With HSE06//r2SCAN+rVV10, we obtain for the reaction H(surface) + HF(g) → F(surface) + H2(g) on germanium (111), monolayer hydrogen-terminated (one H per top Ge atom), after 2.4 H per nm² are replaced by fluorine (1.25 nm² cell) (remark: r2SCAN+rVV10 missed its lab check on metals) a mean reaction energy between zero coverage and this coverage of -0.20 eV and an average reaction energy from 0.8 per nm² to this coverage of -0.19 eV.
Calculations on the reaction HF(g) → HF(surface, split or whole) on initially clean SrO-terminated tetragonal SrTiO<sub>3</sub>(001) slab with 9.9 HF per square nanometre adsorbed (1.21 nm² cell) with HSE06//r2SCAN+rVV10 (remark: not checked against measurements; a rebuilt layer, which a real surface needn't reach) yield a mean reaction energy between zero coverage and this coverage of -1.59 eV and an average reaction energy from 7.4 per nm² to this coverage of -1.20 eV.
Calculations on the reaction 1/2 O2(g) → O(surface) on initially bare Ir(111), after adsorbing 5.2 O per nm² (0.76 nm² cell) with RPBE//r2SCAN+rVV10 (remark: r2SCAN+rVV10 missed its lab check) yield a mean reaction energy between zero coverage and this coverage of -1.34 eV and an average reaction energy from 3.9 per nm² to this coverage of -1.17 eV.
With RPBE//r2SCAN+rVV10, we obtain for the reaction HF(g) → HF(surface, split or whole) on Si(110), with one H on each top Si atom, after adsorbing 1.6 HF per nm² (1.25 nm² cell) (remark: r2SCAN+rVV10 missed its lab check on metals; a rebuilt layer, which a real surface needn't reach) a mean reaction energy between zero coverage and this coverage of -0.70 eV and an average reaction energy from 0.8 per nm² to this coverage of -0.99 eV.
With r2SCAN+rVV10, we obtain for the reaction O(surface) + 2 HF(g) → 2 F(surface) + H2O(g) on α-quartz SiO<sub>2</sub>(0001), F coverage 9.7 nm⁻², following replacement of 1.4 O nm⁻² with 2 F per replaced O (1.44 nm² cell) (remark: not checked against measurements) a mean reaction energy between zero coverage and this coverage of -0.81 eV and an average reaction energy from 0.7 per nm² to this coverage of -0.84 eV.
Calculations on the reaction O(surface) + Br2(g) → 2 Br(surface) + 1/2 O2(g) on initially bare hexagonal La2O3(0001), after replacing 0.8 O per nm² by 2 Br each (1.20 nm² cell) with r2SCAN+rVV10 (remark: not checked against measurements) yield a mean reaction energy between zero coverage and this coverage of -1.42 eV.
Calculations on the reaction 1/2 Cl2(g) → Cl(surface) on clean C(100)-(2×1) surface of diamond, with symmetric dimers, after uptake of 19.8 Cl atoms/nm² (1.01 nm² cell) with r2SCAN+rVV10 (remark: this method missed its lab check on metals; a rebuilt layer, which a real surface needn't reach; r2SCAN+rVV10's magnetism here may be an artefact) yield a mean reaction energy between zero coverage and this coverage of -0.79 eV and an average reaction energy from 15.8 per nm² to this coverage of 0.31 eV.
With HSE06//r2SCAN+rVV10, we obtain for the reaction O(surface) + 2 HF(g) → 2 F(surface) + H2O(g) on fluorinated ZnO(10-10) (wurtzite, rearranged, with F) following O → 2 F substitution at 1.5 sites/nm² (1.34 nm² cell) (remark: not checked against measurements; a rebuilt layer, which a real surface needn't reach) a mean reaction energy between zero coverage and this coverage of -0.28 eV and an average reaction energy from 0.7 per nm² to this coverage of 0.09 eV.
With rev-vdW-DF2//r2SCAN+rVV10, we obtain for the reaction NH2(surface) + 1/2 Br2(g) → Br(surface) + 1/2 N2(g) + H2(g) on β-Si<sub>3</sub>N<sub>4</sub>(10-10) with 4.5 NH<sub>2</sub> and 4.5 NH per nm², after replacing 3.0 NH<sub>2</sub> per nm² by Br (1.32 nm² cell) (remark: not checked against measurements) a mean reaction energy between zero coverage and this coverage of 0.33 eV.
With r2SCAN+rVV10, we obtain for the reaction HF(g) → F(surface) + 1/2 H2(g) on Cu(100) + 15.8 F/nm² (adsorbed on the bare surface) (1.01 nm² cell) (remark: this method missed its lab check; a rebuilt layer, which a real surface needn't reach) a mean reaction energy between zero coverage and this coverage of -0.19 eV.
Calculations on the reaction OH(surface) + HCl(g) → Cl(surface) + H2O(g) on hydroxylated m-ZrO<sub>2</sub>(001) [7.5 bridging OH nm⁻², 1.9 OH nm⁻² → Cl] (1.07 nm² cell) with HSE06//r2SCAN+rVV10 (remark: not checked against measurements) yield a mean reaction energy between zero coverage and this coverage of 0.00 eV and an average reaction energy from 0.9 per nm² to this coverage of 0.01 eV.
With rev-vdW-DF2//r2SCAN+rVV10, we obtain for the reaction 1/2 Cl2(g) → Cl(surface) on initially bare Co(0001), after adsorbing 14.3 Cl per nm² (0.63 nm² cell) (remark: r2SCAN+rVV10 missed its lab check; a rebuilt layer, which a real surface needn't reach) a mean reaction energy between zero coverage and this coverage of -1.52 eV and an average reaction energy from 9.5 per nm² to this coverage of -0.68 eV.
With RPBE//r2SCAN+rVV10, we obtain for the reaction HF(g) → F(surface) + 1/2 H2(g) on F/c-TaN(100) (cubic phase) with 10.4 F atoms nm⁻² adsorbed on the originally clean surface (0.77 nm² cell) (remark: not checked against measurements; r2SCAN+rVV10's magnetism here may be an artefact; the starting surface has a lower form) a mean reaction energy between zero coverage and this coverage of -1.40 eV.
Calculations on the reaction O(surface) + F2(g) → 2 F(surface) + 1/2 O2(g) on initially bare rutile SnO2(110), after replacing 0.8 O per nm² by 2 F each (1.29 nm² cell) with r2SCAN+rVV10 (remark: not checked against measurements; sensitive to the slab's thickness) yield a mean reaction energy between zero coverage and this coverage of -5.32 eV.
With r2SCAN+rVV10, we obtain for the reaction HF(g) → HF(surface, split or whole) on fluorinated α-Al2O3(0001), with 15.3 bridging F per nm², after adsorbing 5.8 HF per nm² (1.37 nm² cell) (remark: not checked against measurements; a rebuilt layer, which a real surface needn't reach) a mean reaction energy between zero coverage and this coverage of -0.82 eV and an average reaction energy from 4.4 per nm² to this coverage of -0.85 eV.
Calculations on the reaction HF(g) → F(surface) + 1/2 H2(g) on GaAs(110) slab, initially bare, with F surface coverage of 8.9 atoms per square nanometre (1.35 nm² cell) with rev-vdW-DF2//r2SCAN+rVV10 (remark: r2SCAN+rVV10 missed its lab check on metals; a rebuilt layer, which a real surface needn't reach) yield a mean reaction energy between zero coverage and this coverage of -0.61 eV.
Calculations on the reaction H(g) → H(surface) on Nb(110) + 6.5 H/nm² (adsorbed on the bare surface) (0.92 nm² cell) with RPBE//r2SCAN+rVV10 (remark: r2SCAN+rVV10 missed its lab check) yield a mean reaction energy between zero coverage and this coverage of -3.13 eV.
Calculations on the reaction N(surface) + 3/2 Cl2(g) → 3 Cl(surface) + 1/2 N2(g) on ZrN(100), bare before modification, with each of 1.2 N per nm² replaced by 3 Cl (0.84 nm² cell) with r2SCAN+rVV10 (remark: not checked against measurements) yield a mean reaction energy between zero coverage and this coverage of -6.80 eV.
Calculations on the reaction O(g) → O(surface) on Ag(100) + 3.0 O/nm² (adsorbed on the bare surface) (1.33 nm² cell) with r2SCAN+rVV10 (remark: this method missed its lab check) yield a mean reaction energy between zero coverage and this coverage of -3.86 eV.
With rev-vdW-DF2//r2SCAN+rVV10, we obtain for the reaction HCl(g) → Cl(surface) + 1/2 H2(g) on Pd(111) + 11.4 Cl/nm² (adsorbed on the bare surface) (0.79 nm² cell) (remark: r2SCAN+rVV10 missed its lab check; a rebuilt layer, which a real surface needn't reach; its electronic state is in doubt; r2SCAN+rVV10's magnetism here may be an artefact) a mean reaction energy between zero coverage and this coverage of -0.39 eV.
Calculations on the reaction 1/2 O2(g) → O(surface) on initially clean NiSi(010) (Pnma setting, b the shortest axis) after adsorption of 21.3 O/nm² (1.13 nm² cell) with RPBE//r2SCAN+rVV10 (remark: not checked against measurements; a rebuilt layer, which a real surface needn't reach; the starting surface has a lower form) yield a mean reaction energy between zero coverage and this coverage of -3.40 eV and an average reaction energy from 14.2 per nm² to this coverage of -3.26 eV.
Calculations on the reaction S(g) → S(surface) on W(110) + 3.5 S/nm² (adsorbed on the bare surface) (0.85 nm² cell) with rev-vdW-DF2//r2SCAN+rVV10 (remark: r2SCAN+rVV10 missed its lab check) yield a mean reaction energy between zero coverage and this coverage of -6.39 eV.
Calculations on the reaction N(surface) + 3 HF(g) → 3 F(surface) + NH3(g) on GaN(0001) with a 3/4 ratio of F to top-layer Ga, after replacement of 1.9 N per nm² with 3 F per N (1.05 nm² cell) with RPBE//r2SCAN+rVV10 (remark: not checked against measurements; the polar slab has an unscreened field) yield a mean reaction energy between zero coverage and this coverage of -1.51 eV and an average reaction energy from 1.0 per nm² to this coverage of -1.21 eV.
Calculations on the reaction HCl(g) → Cl(surface) + 1/2 H2(g) on initially bare Ru(10-10), after adsorbing 4.4 Cl per nm² (0.92 nm² cell) with rev-vdW-DF2//r2SCAN+rVV10 (remark: r2SCAN+rVV10 missed its lab check; its electronic state is in doubt; r2SCAN+rVV10's magnetism here may be an artefact) yield a mean reaction energy between zero coverage and this coverage of -1.78 eV.